formula, space group, case, functional, remark, result
Ti4SiBi2, -, "film, in (101) orientation,, thickness: approx. 9 Å, indexing: ordered cell, substitution: Hf for outermost Ti", DFT-r2SCAN, -, DOS within ~0.2 eV of E_F 1.030 states/eV per atom
MgScHf, -, "(100) film, about 8 Å thick, with In for the outermost Mg", DFT-PBEsol, -, DOS within ~0.2 eV of E_F 1.184 states/eV per atom
PtNiO2, -, "(11-20) film, about 7 Å thick (on the ordered crystal's own axes), with Co for the outermost Ni", DFT-PBEsol, -, DOS within ~0.2 eV of E_F 0.645 states/eV per atom; spin polarisation of the electronic states near the Fermi level -17.68 %; maximum site-projected spin moment 1.341 Bohr magnetons
Pd2NiAu, R-3m, "(10-10) surface, 6.4 Å film", HISS, -, DOS within ~0.2 eV of E_F 0.231 states/eV per atom; spin polarisation of the electronic states near the Fermi level -14.99 %; maximum site-projected spin moment 1.571 Bohr magnetons
Ti3Fe2Al, P4/mmm, "(101) surface, 8.3 Å film", DFT-r2SCAN, -, DOS within ~0.2 eV of E_F 0.587 states/eV per atom
LaY2ScIn4(11-20) slab, #166, 13.1 Å thick, r2SCAN+SOC, -, DOS within ~0.2 eV of E_F 0.763 states/eV per atom
ZrTaIr2(110) slab, #123, 4.2 Å thick, DFT-HSE06, -, DOS within ~0.2 eV of E_F 0.639 states/eV per atom
Zr3Au2Zn4(001) slab, #12, 21.0 Å thick, r2SCAN+SOC, -, DOS within ~0.2 eV of E_F 0.666 states/eV per atom
MgPt2Ga, #194, -, mBEEF, -, DOS within ~0.2 eV of E_F 0.339 states/eV per atom
Ca3Ni2Ga4(010) slab, #12, 4.3 Å thick, DFT (LDA), -, DOS within ~0.2 eV of E_F 0.613 states/eV per atom
Rh2Au3Zn4(0001) slab, #164, 8.2 Å thick, DFT-HSE06, -, DOS within ~0.2 eV of E_F 0.386 states/eV per atom
TaTe2, #187, "freestanding sheet, 1L", HSE06+D3(BJ), -, DOS within ~0.2 eV of E_F 0.739 states/eV per atom
Au5In2Sb2(11-20) slab, #164, 6.1 Å thick, DFT-PBEsol, -, DOS within ~0.2 eV of E_F 0.400 states/eV per atom
FePt4Pd(110) slab, #123, 7.7 Å thick, DFT-r2SCAN, -, DOS within ~0.2 eV of E_F 0.953 states/eV per atom; spin polarisation of the electronic states near the Fermi level -22.93 %; maximum site-projected spin moment 3.565 Bohr magnetons
MgZr2In, #139, -, DFT-HSE06, -, DOS within ~0.2 eV of E_F 0.724 states/eV per atom; average electron speed at the Fermi level 4.675 10⁵ m/s
TiMnSb(010) slab, #62, 3.8 Å thick, DFT-PBEsol, doubtful, DOS within ~0.2 eV of E_F 1.004 states/eV per atom; spin polarisation of the electronic states near the Fermi level -52.35 %; maximum site-projected spin moment 2.628 Bohr magnetons
Ti2VMo2(0001) slab, #166, 13.5 Å thick, r2SCAN+SOC, -, DOS within ~0.2 eV of E_F 1.175 states/eV per atom
VNi8(110) slab, #139, 10.4 Å thick, DFT-PBEsol, -, DOS within ~0.2 eV of E_F 1.238 states/eV per atom; spin polarisation of the electronic states near the Fermi level -39.76 %; maximum site-projected spin moment 0.369 Bohr magnetons
Pt3Ni4(010) slab, #71, 8.9 Å thick, DFT-r2SCAN, -, DOS within ~0.2 eV of E_F 0.909 states/eV per atom; spin polarisation of the electronic states near the Fermi level -63.92 %; maximum site-projected spin moment 1.052 Bohr magnetons
CaTl3, Pm-3m, "(311) surface, 7.2 Å film", DFT-HSE06, -, DOS within ~0.2 eV of E_F 0.524 states/eV per atom
TiPtPdAu(100) slab, #119, 3.9 Å thick, DFT-PBEsol, -, DOS within ~0.2 eV of E_F 0.954 states/eV per atom
Sc3RhCo2Ge3, #38, -, HISS, -, DOS within ~0.2 eV of E_F 0.216 states/eV per atom
Sr2PdAg, -, "film, in (110) orientation,, ca. 13 Å thick, outermost silver exchanged for gold", DFT-PBEsol, doubtful, DOS within ~0.2 eV of E_F 0.534 states/eV per atom
Ti3V, #63, -, SCAN+rVV10, -, DOS within ~0.2 eV of E_F 1.133 states/eV per atom
SrIrBN(100) slab, #129, 9.4 Å thick, rMS-RPBEl, -, DOS within ~0.2 eV of E_F 0.602 states/eV per atom
TiTaC(11-20) slab, #156, 7.6 Å thick, WC, -, DOS within ~0.2 eV of E_F 0.768 states/eV per atom
W6Mo(100) slab, #139, 4.7 Å thick, DFT-r2SCAN, "doubtful: the cells may differ in a second way, such as a distortion that only some of them made, so their differences needn't come from the stated change", DOS within ~0.2 eV of E_F 1.153 states/eV per atom
Mg3IrAu2(110) slab, #123, 11.0 Å thick, WC, -, DOS within ~0.2 eV of E_F 0.415 states/eV per atom
Fe2Co, -, "film, in (001) orientation,, film thickness ~12 Å, {110}-oriented with respect to the parent cubic axes, Mn in place of the outermost Fe", DFT-PBEsol, doubtful, DOS within ~0.2 eV of E_F 1.318 states/eV per atom
Sc4GaC2Bi(11-20) slab, #187, 8.4 Å thick, HISS, -, DOS within ~0.2 eV of E_F 0.200 states/eV per atom
CaZr5N6(010) slab, #12, 9.7 Å thick, DFT-r2SCAN, doubtful, DOS within ~0.2 eV of E_F 0.330 states/eV per atom
AmP(110) slab, #225, 8.0 Å thick, DFT-HSE06, -, DOS within ~0.2 eV of E_F 0.433 states/eV per atom; spin polarisation of the electronic states near the Fermi level 100 %; maximum site-projected spin moment 5.982 Bohr magnetons